Simulation summary

Within r²SCAN+rVV10, tetragonal SnSrSe2 (space group P4/mmm) is found to have an energy of formation of -1.4 eV/atom. Within r2SCAN meta-GGA, monoclinic TiHf2Li4S6 (space group P2_1/m) (treated as non-magnetic) is found to have an energy of formation of -1.5 eV/atom. Within r2SCAN meta-GGA, tetragonal W2Cr3O15 (space group I-4) is found to have an energy of formation of -1.9 eV/atom. rhombohedral IrCo3Zn2S8 (space group R-3m) was studied in r2SCAN meta-GGA, where its energy of formation equals -0.6 eV/atom. monoclinic WNbSrO6 (space group P2_1/m) was studied in r2SCAN meta-GGA, where its energy of formation equals -2.8 eV/atom. NiW2O7 (space group P21) was studied in r²SCAN+U+rVV10, where its energy of formation equals -1.9 eV/atom. Within r2SCAN meta-GGA, ScIrO4 (space group P21/c) is found to have an energy of formation of -2.1 eV/atom. Within r2SCAN meta-GGA, monoclinic Nb6C (space group C2/m) is found to have an energy of formation of -0.2 eV/atom. PtTiTe2 (space group P3m1) was studied in r²SCAN+rVV10, where its energy of formation equals -0.8 eV/atom. Within r2SCAN meta-GGA, monoclinic Hf2Au2O5 (space group C2/m) is found to have an energy of formation of -2.5 eV/atom. Within r2SCAN meta-GGA, Cu2NbO4F (space group P21/c) is found to have an energy of formation of -1.9 eV/atom. monoclinic Al2Mn3Re3Y2B2 (space group Cm) was studied in r2SCAN meta-GGA, where its energy of formation equals -0.3 eV/atom.